Formula	Symmetry	Case	Functional	Remark	Result
BeO	P63mc	wurtzite structure, in shear on (0001) along [2-1-10], other stresses relaxed	r2SCAN	-	strain normal to the shear plane at 1.4% shear strain 0.0 %; strain normal to the shear plane at 3.5% shear strain 0.1 %; strain normal to the shear plane at 7% shear strain 0.2 %; strain normal to the shear plane at 10.5% shear strain 0.5 %; strain normal to the shear plane at 14% shear strain 0.8 %; strain normal to the shear plane at 17.5% shear strain 1.1 %
bare RuAl(110)	-	ordered monolayer of the carboxylic acid C12H22O2 (R-COOH → RCOO* + ½ H2, R = undec-10-enyl), 5.32 molecules per nm², 2 per cell	rev-vdW-DF2	not checked against measurements; r2SCAN+rVV10's magnetism here may be an artefact	grafting energy per molecule from the vapour onto the ungrafted surface (favourable when negative) -2.21 eV; area-normalized reaction energy with respect to the uncoated substrate and the vapor (negative values favorable) -11.7 eV/nm²; work function of the bare surface 4.95 eV
wurtzite AlN	P63mc	As on N's site, net spin 2 μB at charge +2 and 1 μB at charge +1	r2SCAN	the spin is unsure	offset ΔQ of the potential energy curve minima for charge states +2 and +1 1.51 amu^½ Å; maximum atomic displacement between charge states +2 and +1 0.14 Å
orthorhombic lead zirconate	-	Ru atom occupying a Zr lattice site	HSE06	-	ZPL position for hole capture by a center of charge -1 2.12 eV; lattice relaxation energy for hole capture by the -1 charge state 0.83 eV; average phonon energy for hole capture in charge state -1 70 meV; S (Huang–Rhys, lower bound) for h⁺ capture at q = -1 11.8; crossing-point barrier for nonradiative multiphonon hole capture by the center in charge state -1 0.49 eV; peak emission energy Eem for hole capture at charge -1 (if radiative) 1.28 eV
a single Nb adatom at a B step (with a triangular microfacet) of Al(111)	-	-	PBEsol	the same calculation in r2SCAN+rVV10 missed its lab check on metal adatoms; the adatom is metastable, as it's lower once it enters or rearranges the surface; the adatom is partly embedded, or the surface buckles under it	step-foot adsorption energy, E_ads = E(slab+atom) − E(slab) − E(atom) -6.065 eV
elementary step Ni(CH2CHCH2)2* → Ni(CH2CHCH2)* + CH2CHCH2* over the Si termination of NiSi2(111) in the presence of preadsorbed hydrogen (7.8 atoms/nm²)	-	1.15 nm² cell	rev-vdW-DF2	this method missed its lab check on clean surfaces' barriers; the layer rearranges into a higher form than its reference, and a lower one may exist	forward activation barrier from the adsorbed reactant 0.35 eV
a-InGaZnO (In:Ga:Zn = 5:1:6)	-	O atom (bonded to 3 In at 2.11 to 2.20 Å), defect-free, quenched sample 6	r2SCAN	such values missed their lab check; a learned potential made the glass	¹⁷O quadrupolar coupling constant C_Q 3.68 MHz; electric-field-gradient (EFG) asymmetry η 0.34
reaction Co(Me-amd)2* → Co(Me-amd)* + Me-amd* on Co/Si-terminated CoSi(100) precovered with 2.6 N(CH3)2 per nm²	-	1.56 nm² cell, Me-amd: N,N'-dimethylacetamidinate	harmonic transition-state theory on rev-vdW-DF2	this method missed its lab check on clean surfaces' barriers; a lower path may have been missed; DFT didn't follow the whole path; may be too fast, as any rise to the separated fragments isn't counted	log10(k1/s⁻¹), forward step, T = 200 °C 12.3; log10(k1/s⁻¹), forward step, T = 300 °C 12.6; log10(k1/s⁻¹), forward step, T = 400 °C 12.8; log10 of the reactive sticking coefficient at 300 °C, neglecting site blocking by the layer 0.0